Calculated properties

Formula  Space group  Functional  min ω_opt(Γ) (r2SCAN, < 0 if imaginary) [cm⁻¹]  r2SCAN maximum zone-center phonon frequency without the nonanalytic correction [cm⁻¹]  Lowest cell-doubling phonon frequency (r2SCAN, negative if imaginary) [cm⁻¹]  Largest imaginary phonon frequency (r2SCAN, given as negative, 0 if none) [cm⁻¹]  Maximum phonon energy ħω_max (r²SCAN) [cm⁻¹]  Average phonon frequency ⟨ω⟩ calculated with r2SCAN [cm⁻¹]
Ni3InSn2  P6/mmm  r²SCAN, harmonic  86  249  57  0  274  154
ScSnO2  R-3m  r²SCAN, harmonic  67  587  42  0  589  285